{"formula": "pristine TiN(100)", "case": "thiophene adsorbed, 1.16 nm² cell", "xc": "optB88-vdW//r²SCAN+rVV10", "remark": "not checked against measurements", "non-dissociative adsorption energy (negative if bound) [eV]": -1.06}
{"formula": "amorphous SiO2 with 4.1 OH per nm², carrying the product of O-H* + Mo(cht)(CO)3 → O-Mo(CO)3(cht·H)*", "case": "H2 adsorbed, 1.45 nm² cell", "xc": "r²SCAN+rVV10", "remark": "not checked against measurements; one patch of a glass that a learned potential made; the slab has a lower form", "non-dissociative adsorption energy (negative if bound) [eV]": -0.15}
{"formula": "amorphous Si3N4 surface with 4.3 F atoms and 4.3 NH groups per nm²", "case": "(dimethylamino)trimethylsilane adsorbed, 1.16 nm² cell", "xc": "optB88-vdW//r²SCAN+rVV10", "remark": "not checked against measurements; one patch of a glass that a learned potential made; the slab has a lower form", "non-dissociative adsorption energy (negative if bound) [eV]": -0.91}
{"formula": "bare Cu(111) slab", "case": "tricarbonyl(trimethylenemethane)ruthenium adsorbed on a full inhibitor layer of pyridine (bound by pyridine → C5H4N* + ½ H2; 4.7 per nm²), 1.48 nm² cell", "xc": "rev-vdW-DF2//r²SCAN+rVV10", "remark": "not checked against measurements", "non-dissociative adsorption energy (negative if bound) [eV]": -0.43}
{"formula": "a-HfO2 (6.7 OH/nm²)", "case": "HfCl4 adsorbed on a full inhibitor layer of ethanethiol (bound by EtSH + OH* → C2H5S* + H2O; 3.3 per nm²), less one molecule per cell,, 1.19 nm² cell", "xc": "HSE06-D3(BJ)//r²SCAN+rVV10", "remark": "not checked against measurements; includes a rearrangement of the surface; one patch of a glass that a learned potential made", "non-dissociative adsorption energy (negative if bound) [eV]": -2.37}
{"formula": "bare W(110) slab", "case": "bis(cyclopentadienyl)dihydridomolybdenum adsorbed on a full inhibitor layer of (dimethylamino)trimethylsilane (bound by SiMe3(NMe2) → SiC5H14N* + ½ H2; 2.0 per nm²), less one molecule per cell,, 1.48 nm² cell", "xc": "rev-vdW-DF2//r²SCAN+rVV10", "remark": "not checked against measurements", "non-dissociative adsorption energy (negative if bound) [eV]": -3.87}
{"formula": "bare Ru(0001)", "case": "tricarbonyl(1,3-cyclohexadiene)ruthenium adsorbed on a full inhibitor layer of pyridine (bound by pyridine → pyridine*; 2.5 per nm²), less one molecule per cell,, 1.57 nm² cell", "xc": "rev-vdW-DF2//r²SCAN+rVV10", "remark": "not checked against measurements", "non-dissociative adsorption energy (negative if bound) [eV]": -3.38}
{"formula": "amorphous Al2O3 with 7.2 OH per nm²", "case": "bis(ethylcyclopentadienyl)ruthenium adsorbed on a full inhibitor layer of acetylacetone (enol) (bound by Hacac + OH* → C5H7O2* + H2O; 3.6 per nm²), 1.11 nm² cell", "xc": "r²SCAN+rVV10", "remark": "not checked against measurements; crowded by its periodic images; one patch of a glass that a learned potential made; the slab has a lower form", "non-dissociative adsorption energy (negative if bound) [eV]": -0.71}
{"formula": "bare Mo(110) slab", "case": "tetrakis(dimethylamido)hafnium adsorbed on a full inhibitor layer of butanethiol (bound by BuSH → C4H9S* + ½ H2; 5.9 per nm²), less one molecule per cell,, 1.54 nm² cell", "xc": "optB88-vdW//r²SCAN+rVV10", "remark": "not checked against measurements", "non-dissociative adsorption energy (negative if bound) [eV]": -0.80}